At the HSEsol level, NbSn2Se2S4 (space group C2/m, no. 12) (-0.75% biaxial strain in the (001) plane) shows a computed band gap of 0.00 eV.

According to HSE, CrCu2ZnN (space group P4/mmm, no. 123) (-4.5% biaxial strain in the (001) plane, other dimensions held) has a computed band gap of 0.00 eV.

At the SCAN level, BiMoN3 (space group Ama2) (+1% uniaxial strain along [100]) shows a computed band gap of 0.81 eV.

According to HSE, NbMoTe4 (space group P-3m1, no. 164) (+1% biaxial strain in the (0001) plane) has a computed band gap of 0.00 eV.

Experiment gives unstrained LaCu5 (Haucke compound, P6/mmm) a band gap of 0 eV (a metal, no gap). According to optB86b-vdW, LaCu5 (space group F-43m, no. 216) (on the lattice of LaAg5) has a computed band gap of 0.00 eV.

At the HSE level, Na2PdF3Cl (space group Amm2) shows a computed band gap of 2.43 eV.

At the GGA-PBEsol level, RuAg2O2F4 (space group C2/m, no. 12) (-1% biaxial strain in the (010) plane) (remark: doubtful: it relaxed to a cell whose proportions differ from the given one's by over 8%) shows a computed band gap of 0.64 eV.

At the rMS-RPBEl level, Fe14CoNi (space group I4/mmm, no. 139) shows a computed band gap of 0.00 eV.

According to GGA-PBEsol, SrAg2Ga3 (space group P6/mmm, no. 191) has a computed band gap of 0.00 eV.

According to HSE, Hf2W3Ni (space group C2, no. 5) (at 8 GPa) has a computed band gap of 0.00 eV.

According to LDA, C4H10NO5Re (space group Pca2_1, no. 29) has a computed band gap of 3.69 eV.

According to WC, Sn5Ge4Si3 (space group P3m1) has a computed band gap of 0.00 eV.

According to HSE06+D3(BJ), HoSCl (space group Pmmn) (+1.5% uniaxial strain along [001], other dimensions held) (remark: doubtful) has a computed band gap of 3.69 eV.

At the HSE level, Pb3Cd2Te5 (space group R-3m, no. 166) shows a computed band gap of 0.27 eV.

According to HSE, KNaZn3O4 (space group Cm, no. 8) (+1.5% biaxial strain in the (001) plane) has a computed band gap of 2.86 eV.

According to SCAN+rVV10, MnReB8 (space group P2/m) has a computed band gap of 0.00 eV.